First-principles data

Tl<sub>2</sub>Ag<sub>2</sub>PtO<sub>6</sub> (thallium silver platinum oxide) (space group C2/m, No. 12)
functional: r²SCAN
m<sub>e</sub>* at 17° from the ab-plane normal: 0.40 m₀
effective electron mass in the b direction: 0.59 m₀
effective electron mass at 17° to the a direction: 0.78 m₀

Rb<sub>3</sub>HoY<sub>2</sub>Se<sub>6</sub> (rubidium holmium yttrium selenide) (space group C2/m, No. 12)
functional: r2SCAN+rVV10
electron effective mass along the a axis: 0.47 m₀
effective electron mass in the b direction: 0.47 m₀
electron effective mass perpendicular to the ab plane: 0.69 m₀

V3Si2O8 (space group Pc)
functional: r2SCAN+U
effective electron mass in the b direction: 4.6 m₀

BaCuRuF7 (space group Cc)
functional: r²SCAN
electron m* at 3° relative to the c axis: 16 m₀
conduction-band effective mass 3° off the bc-plane normal: 22 m₀